Simulation summary

Calculations on triclinic C14H12Cl6Si2 [P-1, triclinic] with GLLB-SC (remark: doubtful) yield an orientationally averaged effective hole mass (harmonic average) of 5.336 m0.

With PBEsol, we obtain for orthorhombic yttrium scandium gallium nitride (Y3Sc2GaN6) [Pmm2, orthorhombic] (remark: doubtful: the gap is so narrow that the bands may be inverted) an orientationally averaged effective hole mass (harmonic average) of 0.325 m0.

With TASK, we obtain for monoclinic calcium tin chloride (CaSnCl4) [C2/m, monoclinic] (on the lattice of CaSnBr4) an orientationally averaged effective hole mass (harmonic average) of 1.842 m0.

With BLYP, we obtain for BaAgPTe4 [I-4] an orientationally averaged effective hole mass (harmonic average) of 0.485 m0.